First-principles data

Crystal & Symmetry & System & Method & Remark & Result \\
\hline
solid Ti(hmds)(C5H5)Cl2 & - & molecular crystal, space group P-1, 2 formula units per primitive cell & r2SCAN-D4//rev-vdW-DF2 & the same calculation in rev-vdW-DF2 missed its lab check on differences between like compounds & electronic sublimation energy (no vibrational corrections) 107.5 kJ mol⁻¹; estimated sublimation enthalpy ΔH$_{sub}$ at 298 K (static ΔE$_{sub}$ − 2RT) 102.6 kJ mol⁻¹; D4 London dispersion contribution to the sublimation energy (no vibrations) 69.0 kJ mol⁻¹ \\
gaseous tris(acetylacetonato)rhodium (Rh(acac)3) & - & C atom (bonded to O and 2 C; one of 6 alike), isolated molecule & r2SCAN on r2SCAN+rVV10 geometries & - & atoms-in-molecules (AIM) charge on C in the ground state 0.77 e; final-state Bader charge of C, including the core-hole charge -0.37 e \\
CH$_{3}$N(CH$_{2}$)CHCN(CH$_{3}$)CH$_{3}$(ads) → CH$_{3}$N(CH)CHCN(CH$_{3}$)CH$_{3}$(ads) + H(ads) on the Co(0001) surface & - & - & RPBE//rev-vdW-DF2 & - & activation energy from the adsorbed reactant 0.59 eV \\
low-density a-InGaZnO$_{4}$ (ρ = 5.53 g/cm³) & - & O atom (bonded to 1 In and 2 Ga; 3.46 Å from the defect) at an O vacancy holding one H (charge +1; as H on metal; the missing O was bonded to 2 In and 1 Zn; nearest metals In at 2.1 Å, In at 2.1 Å, Zn at 2.7 Å, Zn at 3.6 Å and Zn at 3.6 Å) & r2SCAN & not checked against measurements; a learned potential made the glass; without the cell's charged background, about 0.2 eV higher per unit of positive charge; with the core hole its sign may differ & initial-state O 1s binding energy relative to the average for oxygen in the defect-free film -0.02 eV; initial-state ΔBE(O 1s) vs. the same atom without the defect 0.06 eV \\
CNH* → NH* + C* on Al/Ir-terminated IrAl(110) & - & - & rev-vdW-DF2 & not checked against measurements & reaction energy relative to isolated adsorbed species, without coadsorbate interactions 0.82 eV \\
cubic elemental silver & Fm$\bar{3}$m, #225 & isolated [100] nanowire with a diameter of 1.55 nm, made, 45 atoms per repeat & r2SCAN & - & mean bond-length relaxation (d$_{relaxed}$ − d$_{ideal}$)/d$_{ideal}$ from the ideal cut -0.8 %; maximum wire width measured from nucleus to nucleus 14.5 Å \\
isolated neutral Li–N atom pair & - & lowest electronic state found, spin-unrestricted & scalar-relativistic MP2 & unlike r2SCAN's & number of unpaired electrons (n$_{α}$ − n$_{β}$) at r = 1.1 Å 0.00 \\
O in place of C in the a-HfO$_{2}$ stack between Ti$_{3}$AlC(001) electrodes & - & 2.0 Å inside the electrode from interface 1, at a site bonded to 6 Ti, 7.2×10¹³ per cm² & LAK & one site in one model; only its sign was checked against measurements & change in electron barrier height, ΔΦ$_{B}$,n (positive = higher EWF) 0.00 eV \\
chlorine-covered silicon (001) 2×1 surface & - & reaction Si2H6(g) + Cl* → SiH3* + SiH3Cl(g) (exchange with a surface group; the two bonds swap partners) at a surface Ge atom next to Ge, 2.36 nm² cell & transition-state theory on RPBE//r2SCAN+rVV10 & not checked against measurements & log10 of the gas-surface reaction rate in s⁻¹ per free site at a reactant gas pressure of 1 Torr and 400 °C -21.7; log10 of the gas-surface reaction rate in s⁻¹ per free site at a reactant gas pressure of 1 Torr and 600 °C -16.3; log10 of the gas-surface reaction rate in s⁻¹ per free site at a reactant gas pressure of 1 Torr and 800 °C -12.9; log10 of the gas-surface reaction rate in s⁻¹ per free site at a reactant gas pressure of 1 Torr and 1000 °C -10.5 \\
Re(0001) with 5.7 Cl per nm² on its terrace & - & etch step *ReCl4 + *Cl → ReCl5(g) (the Re is an adatom, and takes Cl from the terrace), 1.05 nm² cell & r2SCAN+rVV10 & the saddle may be that of another motion & ZPE correction to the activation energy -0.01 eV \\
Si-Si bond cleavage in Si(SiH$_{3}$)$_{2}$(OH)-SiH$_{3}$ (a cluster model of silicon) by HF in aqueous solution & - & 3 further explicit waters, etchant at 1 mol/L, associative path & ωB97M-V/SMD//B3LYP-D4 & this method missed its lab check & Gibbs free energy of the reactant complex relative to the separated reactants at 25 °C 19.6 kJ mol⁻¹; relative Gibbs free energy of TS1 (Si-F bond forming and 2 H transfers, 25 °C, separated reactants set to zero) 66.0 kJ mol⁻¹; free energy ΔG of the reaction intermediate referenced to infinitely separated reactants (adduct, 25 °C) 65.5 kJ mol⁻¹; Gibbs free energy change from the separate reactants to transition state 2 (Si–Si bond rupture with 2 H transfers) at 25 °C 93.2 kJ mol⁻¹; ΔG(separated reactants → product complex) at 25 °C -84.4 kJ mol⁻¹ \\
the reaction CH3CH2C(O)CCCHCHCH* + O* → CH3CH2C(O)CCCHCHC* + OH* on Mo(321) & - & - & rev-vdW-DF2 & - & d(C–H) at the transition state for the bond being cleaved 1.58 Å; H-O bond length in the transition state (forming bond) 1.29 Å; imaginary frequency of the transition state (magnitude, rigid slab) 1613 1/cm; total net Bader charge of the adsorbed species in the TS geometry -3.44 e; zero-point vibrational energy correction to the forward reaction barrier -0.11 eV \\
the gas-phase dissociative ionization e⁻ + BHEt2 → BEt2⁺ + H + 2 e⁻ & - & - & r2SCAN-D4//ωB97X-D3(BJ) & not checked against measurements & thermochemical onset at 0 K 10.16 eV \\
a stack of amorphous Al2O3 between W(110) electrodes & - & - & HSE06 & one small model of the interface & net electron gain of the electrode per interface area, Bader partitioning -1.23 per nm² \\
oxygen-vacancy–hydrogen complex near the amorphous SiO$_{2}$/amorphous InGaZnO$_{4}$ interface (model no. 2) & - & 2.1 Å into the amorphous InGaZnO4 from interface 2 & r2SCAN & one site in one model; a lower structure may be missing; the passivant doesn't stay bonded at the defect; its depth differs with its charge; not checked against measurements & energy to release H to an interstitial site 5.0 Å into amorphous InGaZnO$_{4}$, Fermi level at the VBM of amorphous InGaZnO$_{4}$ -0.12 eV; E$_{b}$ (positive if bound) vs. interstitial H 5.0 Å into amorphous InGaZnO$_{4}$, E$_{F}$ at mid-gap of amorphous InGaZnO$_{4}$ -0.12 eV; energy to release H to an interstitial site 5.0 Å into amorphous InGaZnO$_{4}$, Fermi level at the CBM of amorphous InGaZnO$_{4}$ -0.12 eV \\
amorphous Al$_{2}$O$_{3}$ surface with an OH density of 7.2 nm⁻² & - & reaction acetone → acetone* (bound by its C and its O), 1.11 nm² cell, gas at 10 Pa & transition-state theory on ωB97M-V//r2SCAN+rVV10 & r2SCAN+rVV10 missed its lab check on sticking probabilities; a lower path may exist; one patch of a glass that a learned potential made; the slab has a lower form & base-10 logarithm of the reverse rate coefficient in s⁻¹ at 250 °C 5.6 \\